Simulation summary

[PET-OMat-S (machine-learned potential)] Co4Pd8NiPt3 (R3m): volume = 14.2 Å³/atom
[r²SCAN] IrCoZn6 (Pmm2): lattice constant a = 4.214 Å, lattice constant b = 5.225 Å, lattice constant c = 4.757 Å, density = 10.20 g/cm³, mean distance to the nearest neighbour = 2.556 Å, mean distance from Ir to its 12 nearest neighbours = 2.656 Å
[GGA-PBEsol] ordered CuI0.25Cl0.75 (P-43m): volume = 20.2 Å³/atom
[HSE06] (10-10)-oriented Ba2Cu6P3 surface (P-62m), film thickness 20.0 Å (remark: doubtful: the cells may differ in a second way, such as a distortion that only some of them made, so their differences needn't come from the stated change): density of states within about 0.2 eV of the Fermi level = 0.126 states/eV per atom
[GGA-PBEsol] (11-20)-oriented HgZn2S3 surface (P3m1), film thickness 5.8 Å: electron affinity = 4.12 eV
[PET-OMAD-S (machine-learned potential)] Pb12S10TeSe (C2/m): formation energy = -0.52 eV/atom
[HSE06] Zr2Ru3PdSi3 (Amm2): density of states within about 0.4 eV of the Fermi level = 0.419 states/eV per atom
[AM05] Ti3Fe (Pm-3n) (remark: doubtful: it includes the strain energy of another functional's geometry): formation energy = -0.06 eV/atom
[optB88-vdW] (001)-oriented TaW4Mo surface (P2_1/m), film thickness 15.5 Å: calculated band gap = 0.00 eV
[MACE-MPA-0 (machine-learned potential)] BaSrPd2P2 (P-3m1): shear modulus (Hill average) = 29.12 GPa, Young's modulus (Hill average) = 76.83 GPa, elastic constant C11 = 127.7 GPa, elastic constant C12 = 68.90 GPa, elastic constant C13 = 41.91 GPa, elastic constant C33 = 93.50 GPa
[HLE17] (100)-oriented SrTcO3 surface (C2/m), film thickness 6.1 Å: ionization potential = 4.75 eV
[HSE06] HfNb3WC5 (R3m): density of states within about 0.4 eV of the Fermi level = 0.243 states/eV per atom
[GGA-PBEsol] (100)-oriented Cs2PtHgBr6 surface (I4/mmm), film thickness 15.6 Å: ionization potential = 5.58 eV
[r²SCAN] (110)-oriented K3In2Br5 surface (I4/mmm), film thickness 13.0 Å: ionization potential = 4.88 eV
[TM] VTa2NbC4 (R3m), neutral Nb vacancy, 32-atom cell, from the pure elements (remark: doubtful: it includes the strain energy of another functional's geometry): formation energy = 5.06 eV
[TM] (110)-oriented Ti2WNi surface (P4/mmm), film thickness 10.9 Å: work function = 4.49 eV